In3Sb3SeS5Te3, 2D sheet / DFT-LDA (remark: doubtful: it includes the strain energy of another functional's geometry) / mixing energy relative to isostructural InSbSe2Te and InSbS2Te sheets: 4.350 meV per atom